First-principles data

| compound | space group | method | remark | CBM effective mass [mₑ] |
|---|---|---|---|---|
| K2Ag2ZrS4 | C222 | DFT-LDA | - | 0.37 |
| KGaAsH | P3m1 | DFT (PBEsol) | - | 0.08 |
| GeHfO$_4$ | I$\bar{4}$m2, No. 119 | r2SCAN meta-GGA | - | 0.50 |
| F$_2$N$_2$SiSr$_2$ | P$\bar{3}$m1, No. 164 | r2SCAN meta-GGA | - | 0.59 |
| In3PO7 | R3m | DFT-LDA | - | 0.28 |
| In$_2$MgS$_2$Se$_2$ | P1, No. 1 | r2SCAN+D3(BJ) | - | 0.23 |
| CaCu$_2$Se$_2$ | P$\bar{3}$m1, No. 164 | GAM | - | 0.12 |
| AgBSe$_2$ | I$\bar{4}$2d, No. 122 | OFR2 | - | 0.15 |
| AuCs$_2$CuI$_6$ | I4/mmm, No. 139 | DFT (PBEsol) | doubtful: two programs disagree under PBEsol | 0.34 |
| AsAuSn | R3m, No. 160 | HLE16 | - | 0.06 |
| CdMg$_3$O$_4$ | P$\bar{6}$m2, No. 187 | DFT (PBEsol) | - | 0.28 |
| Be$_3$MgS$_2$Te$_2$ | Amm2, No. 38 | DFT (PBEsol) | doubtful | 0.37 |
| Cs$_3$H$_4$K | Cmmm, No. 65 | r2SCAN+D3(BJ) | - | 0.49 |
| BrI$_5$La$_2$ | Amm2, No. 38 | r2SCAN+D3(BJ) | - | 1.53 |
| Zn3Se2Te | C222 | r2SCAN meta-GGA | - | 0.12 |
| AgCl$_6$KSn | P312, No. 149 | TASK | - | 2.33 |
| AlIn$_3$Sc$_2$Se$_6$ | Cm, No. 8 | r2SCAN meta-GGA | doubtful: the cells may differ in a second way, such as a distortion that only some of them made, so their differences needn't come from the stated change | 0.65 |
| RhScZn$_4$ | F$\bar{4}$3m, No. 216 | TASK | - | 1.36 |
| C$_4$HfSi$_3$ | P$\bar{4}$m2, No. 115 | DFT-LDA | - | 0.38 |
| Cd3AsBr2Cl | Pm, monoclinic | TASK | - | 0.25 |
| CaO$_6$SZn$_2$ | R$\bar{3}$, No. 148 | DFT (PBEsol) | - | 0.39 |
| CuInCl4 | I-4 | vdW-DF-cx | - | 0.49 |
| HfMgSe$_3$ | R$\bar{3}$, No. 148 | MS-PBEl | - | 0.92 |
| AgCN | P6mm, No. 183 | optB88-vdW | doubtful: it relaxed to a cell whose proportions differ from the given one's by over 8% | 0.40 |
| BiLaO$_6$Ra$_2$ | C2/m, No. 12 | DFT-LDA | - | 0.43 |
| Ag$_2$BeGeO$_4$ | I$\bar{4}$, No. 82 | DFT (PBEsol) | - | 0.28 |
| Ga2AlPAs2 | I-4m2 | BEEF-vdW | - | 0.07 |
| CsClF | I4/mmm | DFT-LDA | - | 2.01 |
| AgBaBiSe$_3$ | P2$_1$/m, No. 11 | DFT-LDA | - | 0.27 |
| BaIn$_2$O$_4$ | I4$_1$/amd, No. 141 | EV93 | - | 0.35 |
| CsNaO$_2$Zn | C2/c, No. 15 | PBEsol+D3(BJ) | - | 0.31 |
| Al3NP2 | P3m1 | EV93 | - | 0.21 |